Cmcm ZrSi(001) on P6/mmm BaAg5(11-21); r²SCAN+rVV10; W_sep 1.93 J/m²; d_min (film–substrate) 2.48 Å; junction contact potential 0.281 eV
NbRuSb(100)/TmOI(001) junction; r²SCAN+rVV10 with HSE06 band edges (remark: 4f levels left out); valence band discontinuity ΔE_v (positive if higher in NbRuSb) 2.28 eV; conduction band discontinuity ΔE_c (positive if higher in NbRuSb) -0.744 eV
PtO₂(010)/Zn₂SnO₄(100) [spinel (110)] junction; r²SCAN+rVV10 with HSE06 band edges; valence band discontinuity ΔE_v (positive if higher in PtO₂) -0.159 eV; conduction band discontinuity ΔE_c (positive if higher in PtO₂) -0.862 eV
CoPt(100)/cubic LaAlO₃(110) interface; r²SCAN+rVV10; d_min (film–substrate) 2.01 Å; interfacial dipole energy 0.536 eV
GaLa₃O₆ [Cmc2₁, No. 36]; DFT (r2SCAN); calculated smallest valence-to-conduction band separation at the same k-point 4.55 eV
In₀.₇₅Al₀.₁₈₇₅Ga₀.₀₆₂₅P/ZnCdS (Zn fraction 0.3125), strained to GaAs (110); HSE06 + spin-orbit coupling (remark: this method failed a lab check: barrier for electrons); conduction band discontinuity ΔE_c (positive if higher in Zn₀.₃₁₂₅Cd₀.₆₈₇₅S) -0.513 eV
bcc W(110)/Bi₂Al₄O₉(001) interface, lattice match 2; r²SCAN+rVV10 (remark: this method failed a lab check: work of separation); W_sep 1.42 J/m²
OsAl₂(101)/MoSe₂(0001) interface; r²SCAN+rVV10; W_sep 0.670 J/m²; d_min (film–substrate) 2.53 Å; interfacial dipole energy -0.101 eV
P-3m1 Sb2Te(0001) on Pnma CaMnO3(010); r²SCAN+rVV10; d_min (film–substrate) 1.97 Å; interfacial dipole energy -1.73 eV
Ag₂SO₄(011)/IrP₃(110) interface; r²SCAN+rVV10; W_sep 1.42 J/m²; d_min (film–substrate) 2.18 Å; interfacial dipole energy 0.610 eV
HfNBr/In2Se3-tet bilayer; r²SCAN+rVV10 with HSE06 band edges (remark: this method failed a lab check: barrier for holes); valence band discontinuity ΔE_v (positive if higher in In₂Se₃-tet) 1.51 eV
WTe₂/Mo₀.₅W₀.₅S₂ bilayer; r²SCAN+rVV10 with HSE06 band edges (remark: this method failed a lab check: barrier for holes); valence band discontinuity ΔE_v (positive if higher in Mo₀.₅W₀.₅S₂) -1.28 eV